Computed values

When URhPtGaSi (space group P4/nmm, #129) is calculated with DFT-r2SCAN, the density ρ is 11.84 g/cm3, the decomposition energy ΔEd (compound minus competing phases) is 108 meV/atom, the cohesive energy Ec is 5.65 eV per atom and the DOS at EF is 0.60 per eV per atom.